First-principles data

PBEsol+SOC gives WAl [P4/mmm, tetragonal] (fixed TiAl cell) a DOS within ~0.2 eV of E_F of 0.813 states/eV per atom and an average electron speed at the Fermi level of 5.506 10⁵ m/s. r²SCAN gives Na4RuPtSb4 [C2/m, monoclinic] (under uniaxial strain of +1.5% in the [010] direction) a DOS within ~0.2 eV of E_F of 0.345 states/eV per atom. RPBE gives Ba2RuTaO6 [Fm-3m] a DOS within ~0.2 eV of E_F of 0.358 states/eV per atom, a spin polarisation of the electronic states near the Fermi level of -90.32 % and a maximum local spin moment of 0.770 Bohr magnetons. LDA predicts that cubic Laves phase ZrMo2 (biaxial ε_∥ = +1.6%, (001) plane) has a DOS within ~0.2 eV of E_F of 0.546 states/eV per atom, an E_strained − E_unstrained of 6.464 meV per atom and an average in-plane stress (σ_xx + σ_yy)/2 (tensile > 0) of 3.548 GPa. r²SCAN predicts that HfTiN2 [P-6m2] (+0.75% shear strain between [11-20] and [1-100]) has a DOS within ~0.2 eV of E_F of 0.277 states/eV per atom, an E_strained − E_unstrained of 0.350 meV per atom and a shearing stress of 1.442 GPa. rev-vdW-DF2 predicts that Ta2Nb4C3 [P-3m1, trigonal] (under uniaxial strain of -0.75% in the [1-100] direction) (remark: doubtful) has a DOS within ~0.2 eV of E_F of 0.358 states/eV per atom. r²SCAN predicts that AlB2-type hafnium diboride [P6/mmm, hexagonal] has a DOS within ~0.2 eV of E_F of 0.095 states/eV per atom, a Hill-averaged shear modulus G_H of 256.3 GPa, a Hill-averaged Young's modulus of 579.7 GPa, a single-crystal elastic constant C11 of 628.5 GPa, a single-crystal elastic constant C12 of 64.51 GPa and a single-crystal elastic constant C13 of 126.9 GPa. In experiments on it, the shear modulus is 236 GPa (hexagonal, average shear modulus) and the Young's modulus is 480 GPa (hexagonal). GGA-PBE gives RuNi [C2/m] (on the lattice of RuRh) a DOS within ~0.2 eV of E_F of 1.449 states/eV per atom and an average electron speed at the Fermi level of 2.734 10⁵ m/s. optB88-vdW predicts that SbGaSe2Te [Cm, monoclinic] has a DOS within ~0.2 eV of E_F of 0.145 states/eV per atom. SCAN gives ordered Ta0.5Nb0.5N [P-6m2, hexagonal] a DOS within ~0.2 eV of E_F of 0.051 states/eV per atom. TPSS gives HfTi2V2N5 [R3m] (+1.6% biaxial strain in the (0001) plane) a DOS within ~0.2 eV of E_F of 0.629 states/eV per atom. LAK predicts that HfZrWC [P-6m2, hexagonal] has a DOS within ~0.2 eV of E_F of 0.773 states/eV per atom. PBE+SOC gives Pb3C2Ge [P3m1, trigonal] a DOS within ~0.2 eV of E_F of 0.227 states/eV per atom. LDA gives ScCu2 [I4/mmm, tetragonal] (at 10 gigapascals) a DOS within ~0.2 eV of E_F of 0.373 states/eV per atom and an average electron speed at the Fermi level of 5.107 10⁵ m/s. r²SCAN predicts that FeAs (iron arsenide) [Pnma, orthorhombic] (fixed FeP cell) (remark: doubtful) has a DOS within ~0.2 eV of E_F of 0.109 states/eV per atom. GGA-PBE gives CoPt3AgCd3 [P4mm, tetragonal] (fixed CoAu3AgCd3 cell) a DOS within ~0.2 eV of E_F of 0.704 states/eV per atom, a spin polarisation of the electronic states near the Fermi level of -54.22 % and a maximum local spin moment of 1.786 Bohr magnetons. LDA predicts that FeMnCdPb [P4mm, tetragonal] (at 6 gigapascals) has a DOS within ~0.2 eV of E_F of 0.947 states/eV per atom, an average electron speed at the Fermi level of 2.658 10⁵ m/s, a spin polarisation of the electronic states near the Fermi level of -50.83 % and a maximum local spin moment of 3.076 Bohr magnetons. GGA-PBEsol predicts that Pr3InN [Pm-3m, cubic] has a DOS within ~0.2 eV of E_F of 4.907 states/eV per atom, a spin polarisation of the electronic states near the Fermi level of 87.82 % and a maximum local spin moment of 1.983 Bohr magnetons. GGA-PBEsol predicts that Nb2CN [P3m1, trigonal] has a DOS within ~0.2 eV of E_F of 0.684 states/eV per atom. PBE+D3 gives CuSe (copper monoselenide) [P4/nmm, tetragonal] (biaxial ε_∥ = +0.8%, (001) plane) a DOS within ~0.2 eV of E_F of 0.715 states/eV per atom, an E_strained − E_unstrained of 0.722 meV per atom and an average in-plane stress (σ_xx + σ_yy)/2 (tensile > 0) of 0.664 GPa. WC predicts that a 2D sheet of HfSnSe2Te2 has a DOS within ~0.2 eV of E_F of 0.269 states/eV per atom. GGA-PBE gives gamma-iron disilicide a DOS within ~0.2 eV of E_F of 0.840 states/eV per atom, an average electron speed at the Fermi level of 4.169 10⁵ m/s, a spin polarisation of the electronic states near the Fermi level of -4.64 %, a maximum local spin moment of 0.236 Bohr magnetons and an energy relative to the P4/mmm phase of 124.9 meV per atom. WC gives WRu3 [R-3m, rhombohedral] a DOS within ~0.2 eV of E_F of 1.488 states/eV per atom and an average electron speed at the Fermi level of 3.156 10⁵ m/s. GGA-PBEsol predicts that ordered Hf0.25Ti0.75Si0.5Ge0.5 [Pm, monoclinic] has a DOS within ~0.2 eV of E_F of 0.297 states/eV per atom. WC gives a 2D sheet of SnReS4 (remark: doubtful) a DOS within ~0.2 eV of E_F of 0.171 states/eV per atom. vdW-DF-C09 gives Ir7Pt [Cmmm, orthorhombic] (ε_biax = +2.4% in the (010) plane, all other strains zero) a DOS within ~0.2 eV of E_F of 1.105 states/eV per atom, an E_strained − E_unstrained of 40.00 meV per atom and an average in-plane stress (σ_xx + σ_yy)/2 (tensile > 0) of 17.00 GPa. rVV10 gives CoNiSn2 [Pmm2, orthorhombic] (under uniaxial strain of -1.2% in the [100] direction) a DOS within ~0.2 eV of E_F of 0.534 states/eV per atom, an average electron speed at the Fermi level of 3.274 10⁵ m/s, a spin polarisation of the electronic states near the Fermi level of -46.46 % and a maximum local spin moment of 0.507 Bohr magnetons. GGA-PBEsol predicts that WMo2C3 [P-6m2, hexagonal] (under uniaxial strain of -2% in the [1-100] direction) has a DOS within ~0.2 eV of E_F of 0.196 states/eV per atom, an E_strained − E_unstrained of 8.245 meV per atom and a uniaxial normal stress (compression negative) of -12.34 GPa. LDA predicts that ordered PdGe0.5Si0.5 [P4/mmm, tetragonal] has a DOS within ~0.2 eV of E_F of 0.438 states/eV per atom and an average electron speed at the Fermi level of 7.564 10⁵ m/s. AM05 gives CoRhAl2 [P4/mmm, tetragonal] (fixed CoNiAl2 cell) a DOS within ~0.2 eV of E_F of 0.380 states/eV per atom, an average electron speed at the Fermi level of 3.352 10⁵ m/s, a spin polarisation of the electronic states near the Fermi level of 10.12 % and a maximum local spin moment of 0.174 Bohr magnetons. GGA-PBE predicts that Pt3Cu3Al2 [R-3m, rhombohedral] has a DOS within ~0.2 eV of E_F of 0.319 states/eV per atom. GGA-PBEsol predicts that Zn2Ge [Fd-3m, cubic] has a DOS within ~0.2 eV of E_F of 0.316 states/eV per atom.